Calculated properties

According to r²SCAN, W at the Nb position (WNb) in Mo7Nb (P4/mmm) (sublattice concentration 1/4) has a substitution energy E_sub of 0.41 eV. At the AM05 level, Ir at the Co position (IrCo) in CoTa2 (I4/mcm) (sublattice concentration 1/8) (remark: doubtful: it includes the strain energy of another functional's geometry) shows a substitution energy E_sub of -0.39 eV. According to rSCAN, WInTl2O3F3 (R3) (remark: doubtful) has a hole conductivity effective mass (directional harmonic mean) of 2.020 m₀. At the PET-OMat-S (machine-learned potential) level, neutral antisite Ir on the Ni sublattice (IrNi) (site 1 of 3) in Ni5Ir (C2/m) (Ir-rich limit, 36-atom supercell) shows a defect formation energy of 0.13 eV. At the r2SCAN+SOC level, a (001) slab of PtZrGe (Pnma) (t_film = 15.3 Å) shows a work function φ of 4.06 eV. At the PBEsol level, Al8P5As3 (Pm) shows a volume of 21.3 Å³ per atom. At the HSE03 level, a (110) slab of ZnAuPd2 (Fm-3m) (t_film = 11.0 Å) shows a N(E) within ~0.2 eV of EF of 0.199 states/eV per atom. According to PET-OMat-S (machine-learned potential), Sn at the Si position (SnSi) in beta-yttrium pyrosilicate (C2/m) (sublattice concentration 1/6) has a substitution energy E_sub of 4.94 eV. At the SCAN+rVV10 level, a film, in (110) orientation, of InFeTi2 (~8 Å thick, indexed on the ordered crystal's axes, outermost In replaced by Cd) shows a work function φ of 4.37 eV. At the HSE12 level, a (100) slab of Na2KP (Pmmn) (t_film = 14.7 Å) (remark: doubtful: it includes the strain energy of another functional's geometry) shows a specific surface energy of 0.47 J/m2. According to PET-OMat-S (machine-learned potential), NiZrSi (I4/mmm) has a single-crystal elastic constant C44 of 96.75 GPa, a Poisson's ratio (Voigt–Reuss–Hill average) of 0.252, a polycrystalline longitudinal sound velocity of 6.601 km/s, a polycrystalline transverse sound velocity of 3.802 km/s and a Debye temperature from elastic constants of 507.1 K. According to r²SCAN, Co at the Fe position (CoFe) in NiPt2Fe (P4/mmm) (sublattice concentration 1/8) has an a of 3.860 Å, a lattice parameter c of 3.624 Å, a ⟨d⟩ from the doped site to its 12 NNs of 2.681 Å and a change in average atomic volume of -0.228 %. At the optB86b-vdW level, a (100) slab of IrLaMgSi2 (I-4m2) (t_film = 8.2 Å) (remark: doubtful: it includes the strain energy of another functional's geometry) shows a specific surface energy of 1.57 J/m2. At the HSE06 level, a (010) slab of Al5Co6Nb (Cmmm) (t_film = 6.1 Å) (remark: doubtful: it includes the strain energy of another functional's geometry) shows a specific surface energy of 1.84 J/m2. At the PBEsol level, a (100) slab of orthorhombic iron(II) disulfide (t_film = 4.4 Å) shows a calculated Eg of 0.00 eV. According to PBEsol, a neutral Li vacancy in Li3TaO4 (I-43m) (32-atom cell) has a total magnetization of the cell of 0.989 μB and a maximum local spin moment of 0.107 μB. According to OFR2, In2B2As3Sb (P1) has a N(E) within ~0.4 eV of EF of 0.163 states/eV per atom. At the r²SCAN level, Si at the P position (SiP) (next to 3 Al and 1 In) in Al3InP2As2 (P1) (sublattice concentration 1/12) shows an a of 4.013 Å, a cell length b of 6.978 Å, a lattice parameter c of 6.970 Å, a ⟨d⟩ from the doped site to its 4 NNs of 2.463 Å and a change in average atomic volume of 0.438 %. At the SOGGA11 level, Ru at the Pt position (RuPt) in Pt2B (P63/mmc) (sublattice concentration 1/16) shows a substitution energy E_sub of 0.18 eV. According to PET-OMat-S (machine-learned potential), a neutral Ta vacancy (VTa) in FeTaB4 (P6/mmm) (24-atom supercell, referenced to the pure elements) has a defect formation energy of 2.64 eV. At the r2SCAN+D3(BJ) level, Bi at the S position (BiS) (next to 1 Mo and 2 Ti) in Mo2TiS3Se3 (Cm) (sublattice concentration 1/9) shows a substitution energy E_sub of 2.31 eV. At the LDA level, Hf2PtSi2 (P4/mbm) (remark: doubtful: it includes the strain energy of another functional's geometry) shows a formation enthalpy of -1.02 eV atom⁻¹. According to SevenNet-l3i5 (machine-learned potential), Ir4YMg (F-43m) has a formation enthalpy of -0.57 eV atom⁻¹. At the r²SCAN level, the (100) surface of LuCuCoP2 (I-4m2) (7.5 Å film) shows a work function φ of 3.95 eV.